Calculations on ScZrS in #129 with AM05 yield a density of states N(E) averaged over approximately EF ± 0.2 eV of 0.704 states/eV per atom.
Calculations on the (110) face of dimanganese arsenide (Mn2As) in #216 (thickness t = 7.7 Å) with DFT (PBEsol) (remark: doubtful) yield a density of states N(E) averaged over approximately EF ± 0.2 eV of 0.703 states/eV per atom, a near-EF spin polarization of 42.49 % and a maximum local spin moment of 2.837 μ_B.
Calculations on a substitutional sulfur impurity at the nitrogen site (S_N) in In5N2As3 in #8 (1 of 6 replaced) with WC yield a density of states N(E) averaged over approximately EF ± 0.4 eV of 0.132 states/eV per atom.
With DFT (PBEsol), we obtain for the (10-10) face of TiNbFe4 in #164 (thickness t = 4.0 Å) (remark: doubtful) a calculated Eg of 0.00 eV.
Calculations on the (010) face of PtGeSb in #14 (thickness t = 9.7 Å) with SG4 yield a density of states N(E) averaged over approximately EF ± 0.2 eV of 0.473 states/eV per atom.
With HSE06 hybrid DFT, we obtain for SrAcO2I in I4mm a c44 of 4.08 GPa, an isotropic Poisson ratio (VRH) of 0.307, a longitudinal sound speed in the polycrystalline material of 2.946 km/s, a transverse wave speed cT in a polycrystalline solid of 1.554 km/s and a Debye temperature (elastic) of 174.6 K.
Calculations on Ir substituting for Co in Co2ZrSi2 in I4/mmm (25% Ir) with rev-vdW-DF2 yield a density of states N(E) averaged over approximately EF ± 0.4 eV of 0.541 states/eV per atom.
Calculations on a substitutional tantalum impurity at the niobium site (Ta_Nb) (site 1 of 2) in ZrNb2WN4 in #156 (1 of 8 replaced) with optB88-vdW yield a density of states N(E) averaged over approximately EF ± 0.4 eV of 0.312 states/eV per atom.
With mTASK, we obtain for the (110) face of RuRh2Pd in #123 (thickness t = 5.7 Å) a work function of 4.29 eV.
With r2SCAN meta-GGA, we obtain for the (10-10) face of Pt2In3 in #164 (thickness t = 3.9 Å) a surface energy per unit area of 1.26 J m⁻².
Calculations on a substitutional molybdenum impurity at the niobium site (Mo_Nb) in Heusler NbCo2Al in #225 (1 of 8 replaced) with PBEsol+DMFT yield a largest persistent d-electron local moment in the paramagnet of 0.645 μ_B and a highest instantaneous on-site magnetic moment of the d electrons of 1.765 μ_B.
Calculations on a substitutional phosphorus impurity at the boron site (P_B) in Ti2TaB6 in #191 (1 of 18 replaced) with HSE06 hybrid DFT yield a density of states N(E) averaged over approximately EF ± 0.4 eV of 0.222 states/eV per atom.